Simulation summary

crystal & symmetry & case & method & remark & result \\
\hline
ScCo2Ni2InSn2 (100) & P-4m2, No. 115 & - & r2SCAN & - & surface energy σ 0.93 J m-2 \\
Ni8GaAs2 & Immm & (123) surface, no spin & PBEsol & - & surface energy σ 1.61 J m-2 \\
CsVOF4 (110) & Pnma, No. 62 & - & r2SCAN & perhaps lowered by a distortion & surface energy σ 0.16 J m-2 \\
Zn3Mo2O9 & P21/m, No. 11 & - & PBEsol & - & area-averaged γ of the equilibrium crystal shape (ECS) 0.41 J m-2; Wulff area fraction of the main facet family 31 %; flatness of the crystal's equilibrium form 1.208; elongation of the Wulff shape 1.05; sphericity of the equilibrium crystal shape 0.85; formation energy of a 5-nanometer particle -1.726 eV atom⁻¹ \\